Q: What does r2SCAN give for the 10 O atoms (those within 4 Å of the defect) at interstitial H (charge -1; as H on metal; nearest metals Ga at 1.6 Å, Ga at 2.2 Å, In at 2.2 Å, Ga at 2.8 Å and Zn at 3.0 Å) in non-crystalline InGaZnO₄ formed by cooling at 270 kelvin per picosecond (remark: not checked against measurements; a learned potential made the glass; usually not the lowest form at this charge; without the cell's charged background, about 0.2 eV higher per unit of positive charge)?
A: The mean O 1s binding energy shift in the initial-state approximation, relative to the same atoms without the defect is -0.14 eV.